[r²SCAN] wurtzite GaN (P63mc), Ge on Ga's site next to P on N's site, charge +1, atom: N with 1 Ge at 1.88 Å and 3 Ga at 1.96 to 2.00 Å, 1.9 Å from the defect: QTAIM atomic charge of N in the ground state = -1.60 e, defect-induced change in the Bader charge on nitrogen = 0.01 e
[DD-r2SCAN] bixbyite indium sesquioxide (Ia-3), Rh_{In}, in its lowest form at each charge (remark: not checked against measurements): V_rel (q = +2, E_F = VBM) = -4.0 Å^3, relaxation volume (charge state +2, electron reservoir at the CBM) = 7.4 Å^3
[r2SCAN+rVV10] antipolar orthorhombic (Pbca) Hf0.5Zr0.5O2 with Pb on 6.25% of the cation sites and compensating vacancies on 3.12% of the O sites, stress-free, one quasi-random Hf15Zr15Pb2O62 cell (remark: not checked against measurements): shortest axis of the pseudocubic unit cell = 4.997 Å, intermediate pseudocubic lattice constant = 5.106 Å, long-axis lattice parameter of the pseudocubic cell = 5.268 Å
[r²SCAN] w-AlN:Y with Y at 16.7% of cation sites, stress-free, one quasi-random Al40Y8N48 cell (remark: the same calculation in r2SCAN+rVV10 missed its lab check): ε_∞ perpendicular to c = 4.70, ε_∞,∥ = 4.83